Calculated properties

formula, system, theory, remark, log10 of the forward rate constant in s⁻¹ (200 °C), log10 of the forward rate constant in s⁻¹ (300 °C), log10 of the forward rate constant in s⁻¹ (400 °C), "log10 of the backward rate constant in s⁻¹ (300 °C, per site at unit coverages)"
H2O2* → 2 OH* on Cp-precovered Rh(111) (1.9 Cp/nm²), slab cell with a surface area of 1.57 nm², harmonic transition-state theory on r2SCAN+rVV10//rev-vdW-DF2, the same calculation in rev-vdW-DF2 missed its lab check on clean surfaces' barriers; the slab's lower magnetic state isn't used, 12.4, 12.5, 12.6, -13.5